DFT results

formula  space group  case  functional  result
PdBa4O6  #167  -  r²SCAN  computed min. direct gap 1.620 eV
MoW5N6  #25  -  PET-OMAD-S (machine-learned potential)  heat of formation -0.34 eV per atom
ZnSnO2  Imma  -  r2SCAN+rVV10  hole effective mass (harmonic mean over directions) 0.806 m0
Sn3Ga3CaSr2H3  #146  constrained to the Sr2CaGa3Ge3H3 lattice  r²SCAN  computed band gap 0.20 eV
ordered Ge0.25Si0.75O2  #47  -  r2SCAN0  computed band gap 7.36 eV
GaAlAsSb  P3m1  -  CHGNet 0.3.0 (machine-learned potential)  volume 26.3 Å^3/atom
ordered Zr0.5Ti0.5N  #166  -  PBE  density of states within about 0.2 eV of the Fermi energy 0.403 states/eV per atom; mean Fermi velocity ⟨v_F⟩ 6.617 10⁵ m/s
Cd2SeTe  P-4m2  -2.4% biaxial strain in the (001) plane, other dimensions held  mBJ  computed band gap 1.72 eV